Q: What does r²SCAN on r²SCAN+rVV10 geometries give for the reaction Si-O + HCl → Si-Cl + H-O of one molecule with one Si-O bond in amorphous SiO2 (at one 1.62 Å bond picked as typical, with the attacked Si bonded to 4 O, and the leaving O to 2 Si at an angle of 140° to the bond) (remark: not checked against measurements; a learned potential made the glass)?
A: The encounter complex energy relative to the infinitely separated molecule and glass is -0.19 eV.

Task: estimate the PBE0-D3(BJ) on r²SCAN+rVV10 geometries result for the reaction Si-O + HCl → Si-Cl + H-O of one molecule with one Si-O bond in organosilicate glass (SiCOH) with two methyl groups to three Si (modelled as Si27C18O45H54) (at one 1.62 Å bond picked as typical, with the attacked Si bonded to 4 O, and the leaving O to 2 Si at an angle of 139° to the bond) (remark: not checked against measurements; the glass is a bond-switching model).
Answer: encounter complex energy relative to the infinitely separated molecule and glass -0.40 eV